Simulation summary

ZrHfPb<sub>2</sub> intermetallic (Pmma) was studied in DFT-r2SCAN, where its density of states N(E) averaged over approximately E<sub>F</sub> ± 0.4 eV equals 0.406 states/eV per atom.

Within PET-OMat-S (machine-learned potential), WMoO<sub>6</sub> (tungsten molybdenum oxide) (Pmm2) (+3% strain applied along the [100] axis) is found to have a strain energy of 17.90 meV per atom and an axial stress under uniaxial loading (tensile positive) of 13.09 GPa.

TlInS<sub>3</sub> (thallium indium sulfide) (R3m) (+1% (0001) biaxial strain) was studied in PBE+D3(BJ), where its strain energy equals 1.576 meV per atom and its mean in-plane stress σ<sub>∥</sub> (positive = tensile) equals 1.163 GPa.

Within DFT (LDA), Ta<sub>2</sub>WMo<sub>2</sub> intermetallic (C2/m) (+1.5% biaxial strain in (001), no Poisson relaxation) is found to have a density of states N(E) averaged over approximately E<sub>F</sub> ± 0.2 eV of 0.506 states/eV per atom.

Within DFT-HSE06, CdZnO<sub>2</sub> (cadmium zinc oxide) (P3m1) is found to have a calculated E<sub>g</sub> (direct) of 0.866 eV.

SrPt<sub>2</sub> intermetallic (Fd-3m) was studied in DFT-PBEsol, where its atomic volume equals 19 Å3/atom.

monoclinic InGaO<sub>3</sub> (C2/m) (at 2.5 gigapascals) was studied in DFT (LDA), where its calculated energy gap equals 1.4 eV. Experiment gives InGaO3 (β-Ga2O3 type, C2/m) at ambient pressure a band gap of 3.3 eV (approximate).

CrTaS<sub>4</sub> (chromium tantalum sulfide) (Cmmm) (+0.75% strain applied along the [010] axis) was studied in DFT-PBEsol, where its density of states N(E) averaged over approximately E<sub>F</sub> ± 0.2 eV equals 0.412 states/eV per atom, its degree of spin polarisation around E<sub>F</sub> equals 41.14 %, its largest atomic spin magnetic moment equals 2.408 Bohr magnetons, its strain energy equals 0.553 meV per atom and its axial stress under uniaxial loading (tensile positive) equals 1.381 GPa.